DFT results

Within HSE06 on r2SCAN geometries, N on S's site at the S core of the 30° Shockley partial in ZnS (space group F-43m) (Burgers vector 1/6⟨112⟩, line along ⟨110⟩, glide plane (111), core structure: glide set, unreconstructed, one defect per 15.2 Å of line) (remark: not checked against measurements) is found to have a thermodynamically stable defect charge state at the core, midgap Fermi level of 1 e, a stable q (bulk site, EF − EV = Eg/2) of -1 e and a bulk defect level (0/-1) above Ev of 0.15 eV.
Within r2SCAN meta-GGA, an added rhodium atom in amorphous SiO2 of low density (Fermi level at mid-gap) (remark: not checked against measurements; the glass is a bond-switching model) is found to have a preferred charge state of 1 e.